HfNbTi3C5 (space group R3m), Zr substituting for Ti (site 3 of 3), 1 in 12
functional: r2SCAN
DOS within ~0.4 eV of E$_F$: 0.211 states/eV per atom